formula, system, functional, remark, result
Ge-Si bond breaking by HF(aq) in SiGe modeled as a GeH2(SiH3)-SiH3 cluster, "6 further explicit waters, etchant at 1 mol/L, direct path with no adduct", ωB97M-V/SMD//B3LYP-D4, this method missed its lab check, "electronic energy of the reactant complex relative to the separated reactants -27.3 kJ/mol; electronic energy of the transition state relative to the separated reactants (Ge-F forms, Ge-Si breaks and H transfer) 124.6 kJ/mol; electronic energy of the product complex relative to the separated reactants -28.7 kJ/mol"
the aqueous cleavage of the Mo-O bond of MoO2(OH)-OMoO2OH (a cluster model of MoO3) by water, "4 further explicit waters, in pure water, hydrolysis", ωB97M-V/SMD//B3LYP-D4, "this method missed its lab check; includes the metal's uptake of water; the metal may hold too few waters; forms with a further bridge, which can be much lower, were left out", electronic energy of the reactant complex relative to the separated reactants -90.1 kJ/mol; electronic energy of the transition state relative to the separated reactants (Mo-O breaks) -47.8 kJ/mol; electronic energy of the product complex relative to the separated reactants -72.3 kJ/mol
aqueous silicon–silicon bond oxidation in the SiF3–SiH2SiH3 cluster model of Si with peracetic acid as the oxidizer, "3 further explicit waters, etchant at 1 mol/L, multistep oxidation", ωB97M-V/SMD//B3LYP-D4, this method missed its lab check, "electronic energy of the reactant complex relative to the separated reactants -31.5 kJ/mol; electronic energy of the first transition state relative to the separated reactants (Si-O forms and H transfer) -20.6 kJ/mol; electronic energy of the intermediate relative to the separated reactants (adduct) -37.6 kJ/mol; electronic energy of the second transition state relative to the separated reactants (2 Si-O bonds form, Si-Si breaks and O-O breaks) -8.0 kJ/mol; electronic energy of the product complex relative to the separated reactants -590.2 kJ/mol"
"Al-O bond breaking by H2O2(aq), without O-O scission, in Al2O3 modeled as an AlCl2(H2O)-OAl(OH)2(H2O) cluster", "3 further explicit waters, etchant at 1 mol/L, a path on which the metal first binds the new group", ωB97M-V/SMD//B3LYP-D4, "this method missed its lab check; includes the metal's uptake of water; the metal may hold too few waters; forms with a further bridge, which can be much lower, were left out", electronic energy of the reactant complex relative to the separated reactants -113.5 kJ/mol; electronic energy of the first transition state relative to the separated reactants (Al-O forms and H transfer) -74.8 kJ/mol; electronic energy of the intermediate relative to the separated reactants (with the bond whole and a new group other than water on the metal) -105.8 kJ/mol; electronic energy of the second transition state relative to the separated reactants (Al-O breaks) -58.5 kJ/mol; electronic energy of the product complex relative to the separated reactants -79.8 kJ/mol
aqueous hydrolysis of the Si-O bond of Si(NH2)3-OSiH3 (SiON cluster model) assisted by NH3, "3 further explicit waters, etchant at 1 mol/L, associative path", ωB97M-V/SMD//B3LYP-D4, this method missed its lab check, electronic energy of the reactant complex relative to the separated reactants -43.2 kJ/mol; electronic energy of the first transition state relative to the separated reactants (Si-O forms and H transfer) -16.2 kJ/mol; electronic energy of the first intermediate relative to the separated reactants (adduct) -30.8 kJ/mol; electronic energy of the second transition state relative to the separated reactants (H transfer) -19.4 kJ/mol; electronic energy of the second intermediate relative to the separated reactants (adduct) -81.0 kJ/mol; electronic energy of the third transition state relative to the separated reactants (Si-O breaks) -8.6 kJ/mol
H3PO4-assisted hydrolysis of the Si–H bond of the silicon cluster model SiH2(SiH3)-H in aqueous solution, "3 further explicit waters, etchant at 1 mol/L, direct path with no adduct", ωB97M-V/SMD//B3LYP-D4, this method missed its lab check, "electronic energy of the reactant complex relative to the separated reactants -21.4 kJ/mol; electronic energy of the transition state relative to the separated reactants (Si-O forms, Si-H breaks and 3 H transfers) 85.6 kJ/mol; electronic energy of the product complex relative to the separated reactants -54.3 kJ/mol"
the aqueous cleavage of the Si-O bond of Si(OH)3-OSi(OH)3 (a cluster model of SiO2) by water, "6 further explicit waters, in pure water, associative path", ωB97M-V/SMD//B3LYP-D4, this method missed its lab check, electronic energy of the reactant complex relative to the separated reactants -79.1 kJ/mol; electronic energy of the first transition state relative to the separated reactants (Si-O forms) -34.0 kJ/mol; electronic energy of the first intermediate relative to the separated reactants (adduct) -37.9 kJ/mol; electronic energy of the second transition state relative to the separated reactants (H transfer) -15.5 kJ/mol; electronic energy of the second intermediate relative to the separated reactants (adduct) -18.0 kJ/mol; electronic energy of the third transition state relative to the separated reactants (H transfer) -11.2 kJ/mol
Si–Ge bond cleavage in Si(GeH3)2(OH)-GeH3 (a cluster model of SiGe) by NH2O⁻ in aqueous solution, "3 further explicit waters, etchant at 1 mol/L, associative path", ωB97M-V/SMD//B3LYP-D4, this method missed its lab check, electronic energy of the reactant complex relative to the separated reactants -88.1 kJ/mol; electronic energy of the first transition state relative to the separated reactants (Si-O forms and H transfer) -52.8 kJ/mol; electronic energy of the first intermediate relative to the separated reactants (adduct) -79.1 kJ/mol; electronic energy of the second intermediate relative to the separated reactants (with the bond broken and a new group on the center) -78.3 kJ/mol; electronic energy of the third transition state relative to the separated reactants (H transfer) -58.8 kJ/mol; electronic energy of the product complex relative to the separated reactants -144.0 kJ/mol
H3O⁺-assisted hydrolysis of InCl2(H2O)–OIn(OH)2(H2O) (a cluster mimicking In2O3) at the In–O bond in water, "3 further explicit waters, etchant at 1 mol/L, hydrolysis", ωB97M-V/SMD//B3LYP-D4, "this method missed its lab check; includes the metal's uptake of water; the metal may hold too few waters; forms with a further bridge, which can be much lower, were left out", electronic energy of the reactant complex relative to the separated reactants -158.7 kJ/mol; electronic energy of the transition state relative to the separated reactants (In-O breaks) -111.3 kJ/mol; electronic energy of the product complex relative to the separated reactants -132.2 kJ/mol
aqueous cleavage of the Si-H bond of Si-H on the dimer of a nine-atom cage cut from Si(100) and capped with H (a cluster model of silicon) by F⁻ with NH4⁺, "3 further explicit waters, etchant at 1 mol/L, its parts already together, associative path", ωB97M-V/SMD//B3LYP-D4, this method missed its lab check, electronic energy of the reactant complex relative to the separated reactants -29.2 kJ/mol; electronic energy of the first transition state relative to the separated reactants (Si-F forms) 15.0 kJ/mol; electronic energy of the intermediate relative to the separated reactants (adduct) -0.8 kJ/mol; electronic energy of the second transition state relative to the separated reactants (Si-H breaks and H transfer) 83.9 kJ/mol; electronic energy of the product complex relative to the separated reactants -48.6 kJ/mol
"Si-Si bond rupture of SiF2-Si under attack by HF (with H3O⁺) in aqueous solution, on an edge of a ten-atom cage of silicon with H caps, as on a (100) face (cluster model)", "3 further explicit waters, etchant at 1 mol/L, its parts already together, associative path", ωB97M-V/SMD//B3LYP-D4, this method missed its lab check, electronic energy of the reactant complex relative to the separated reactants -26.8 kJ/mol; electronic energy of the first transition state relative to the separated reactants (Si-F forms and H transfer) -22.7 kJ/mol; electronic energy of the first intermediate relative to the separated reactants (adduct) -36.1 kJ/mol; electronic energy of the second intermediate relative to the separated reactants (with the bond broken and a new group on the center) 17.6 kJ/mol; electronic energy of the third transition state relative to the separated reactants (2 H transfers) 36.8 kJ/mol; electronic energy of the product complex relative to the separated reactants -137.5 kJ/mol
"aqueous reaction Si(NH2)(OH)2-NH2 + HF + HCl (Si–N cleavage, silicon nitride cluster model)", "3 further explicit waters, etchant at 1 mol/L, its parts already together, associative path", ωB97M-V/SMD//B3LYP-D4, this method missed its lab check, electronic energy of the reactant complex relative to the separated reactants -100.7 kJ/mol; electronic energy of the first transition state relative to the separated reactants (Si-F forms and H transfer) -90.9 kJ/mol; electronic energy of the first intermediate relative to the separated reactants (adduct) -145.3 kJ/mol; electronic energy of the second transition state relative to the separated reactants (2 H transfers) -130.1 kJ/mol; electronic energy of the second intermediate relative to the separated reactants (adduct) -134.4 kJ/mol; electronic energy of the third transition state relative to the separated reactants (3 H transfers) -128.5 kJ/mol
"HF(aq) cleavage of the Si-O linkage in SiF3-OAl(OH)3⁻, a cluster representing Al silicate", "3 further explicit waters, etchant at 1 mol/L, associative path", ωB97M-V/SMD//B3LYP-D4, "this method missed its lab check; includes the metal's uptake of water; the metal may hold too few waters; forms with a further bridge, which can be much lower, were left out", electronic energy of the reactant complex relative to the separated reactants -54.9 kJ/mol; electronic energy of the first transition state relative to the separated reactants (Si-F forms) -51.3 kJ/mol; electronic energy of the first intermediate relative to the separated reactants (adduct) -88.3 kJ/mol; electronic energy of the second transition state relative to the separated reactants (2 H transfers) -57.9 kJ/mol; electronic energy of the second intermediate relative to the separated reactants (adduct) -73.9 kJ/mol; electronic energy of the third transition state relative to the separated reactants (Si-O forms) -59.8 kJ/mol
the aqueous cleavage of the Ti-N bond of Ti(OH)3-NHTi(OH)3 (a cluster model of the oxidised surface of a nitride of Ti) by Cl⁻, "3 further explicit waters, etchant at 1 mol/L, a path on which the metal first binds the new group", ωB97M-V/SMD//B3LYP-D4, "this method missed its lab check; includes the metal's uptake of water; the metal may hold too few waters; forms with a further bridge, which can be much lower, were left out", electronic energy of the reactant complex relative to the separated reactants -114.0 kJ/mol; electronic energy of the first transition state relative to the separated reactants (Ti-Cl forms) -75.4 kJ/mol; electronic energy of the intermediate relative to the separated reactants (with the bond whole and a new group other than water on the metal) -100.7 kJ/mol; electronic energy of the second transition state relative to the separated reactants (Ti-N breaks) -62.0 kJ/mol; electronic energy of the product complex relative to the separated reactants -146.1 kJ/mol
Si–N bond cleavage by F⁻ in the silicon nitride cluster model Si(NH2)2(OH)-NHSiH3 in aqueous solution, "6 further explicit waters, etchant at 1 mol/L, associative path", ωB97M-V/SMD//B3LYP-D4, this method missed its lab check, electronic energy of the reactant complex relative to the separated reactants -56.8 kJ/mol; electronic energy of the first transition state relative to the separated reactants (Si-F forms) -28.3 kJ/mol; electronic energy of the first intermediate relative to the separated reactants (adduct) -46.8 kJ/mol; electronic energy of the second transition state relative to the separated reactants (H transfer) -2.6 kJ/mol; electronic energy of the second intermediate relative to the separated reactants (adduct) -21.2 kJ/mol; electronic energy of the third transition state relative to the separated reactants (Si-N breaks and H transfer) -8.0 kJ/mol
W-O bond breaking by HCl(aq) in WO3 modeled as a WO2(OH)-OWO2OH cluster, "3 further explicit waters, etchant at 1 mol/L, its parts already together, a path on which the metal first binds the new group", ωB97M-V/SMD//B3LYP-D4, "this method missed its lab check; includes the metal's uptake of water; the metal may hold too few waters; forms with a further bridge, which can be much lower, were left out", electronic energy of the reactant complex relative to the separated reactants -107.2 kJ/mol; electronic energy of the intermediate relative to the separated reactants (with the bond whole and a new group other than water on the metal) -127.3 kJ/mol; electronic energy of the second transition state relative to the separated reactants (W-O breaks) -76.6 kJ/mol; electronic energy of the product complex relative to the separated reactants -90.9 kJ/mol
the aqueous cleavage of the Hf-N bond of Hf(OH)3-NH2 (a cluster model of the oxidised surface of a nitride of Hf) by HCl, "3 further explicit waters, etchant at 1 mol/L, its parts already together, a path on which the metal first binds the new group", ωB97M-V/SMD//B3LYP-D4, this method missed its lab check; includes the metal's uptake of water; the metal may hold too few waters, electronic energy of the reactant complex relative to the separated reactants -226.9 kJ/mol; electronic energy of the first transition state relative to the separated reactants (Hf-Cl forms) -198.5 kJ/mol; electronic energy of the intermediate relative to the separated reactants (with the bond whole and a new group other than water on the metal) -229.2 kJ/mol; electronic energy of the second transition state relative to the separated reactants (Hf-N breaks and H transfer) -159.5 kJ/mol; electronic energy of the product complex relative to the separated reactants -227.7 kJ/mol
the aqueous cleavage of the Si-O bond of Si(CH2Cl)(CH3)2-OSiH3 (a cluster model of a silylated oxide or low-k film) by OH⁻, "3 further explicit waters, etchant at 1 mol/L, associative path", ωB97M-V/SMD//B3LYP-D4, this method missed its lab check, electronic energy of the reactant complex relative to the separated reactants -28.6 kJ/mol; electronic energy of the first transition state relative to the separated reactants (Si-O forms) -5.8 kJ/mol; electronic energy of the intermediate relative to the separated reactants (adduct) -26.4 kJ/mol; electronic energy of the second transition state relative to the separated reactants (Si-O breaks) -15.8 kJ/mol; electronic energy of the product complex relative to the separated reactants -64.2 kJ/mol